First-principles data

r2SCAN meta-GGA gives a Pd_Zn center (6-fold site) in Zn5Sr (space group #191) (1 in 30) a substitution energy E_sub of -0.79 eV.
AM05 predicts that a La_Ba center in Au2BaO2 (space group #70) (1 in 6) (remark: doubtful: it includes the strain energy of another functional's geometry) has a substitution energy E_sub of 0.19 eV.
MACE-MPA-0 (machine-learned potential) gives a Zr_La center in PtLaBN (space group #129) (1 in 8) a substitution energy E_sub of 1.77 eV.
r2SCAN meta-GGA gives a Zn_Pt center in NiPtRhW (space group #119) (1 in 8) a substitution energy E_sub of 0.91 eV.